DFT results

| formula | system | functional | remark | electron barrier with polarization pointing away from the electrode minus that with it pointing toward the electrode [eV] |
|---|---|---|---|---|
| short-circuited metal-ferroelectric-metal capacitor of P4mm PbZr0.5Ti0.5O3(001) with IrO2-terminated SrIrO3(001) as the metal | 17 cation planes thick, ending in PbO, ordered alloy, cubic perovskite SrIrO3 strained to fit the film, abrupt single-domain model | PBEsol with a finer k-mesh on r²SCAN+rVV10 geometries | the same calculation in r2SCAN+rVV10 missed its lab check; sensitive to spin; includes any change in the interface's bonding | 1.10 |